Calculated properties

At the HSE06 hybrid DFT level, the point defect Ir_Hf in monoclinic HfO₂ (spin-polarized, total moment 1 μB at charge state -4 and 0 μB at charge state -5, not the lowest-energy structure but a metastable one at charge state -5) (remark: one charge is never the lowest (negative U); an unsure charge correction; the host also self-traps holes; such values missed their lab check) shows a luminescence band width at 0 K for capture of a hole by the defect with charge -5 of 0.50 eV.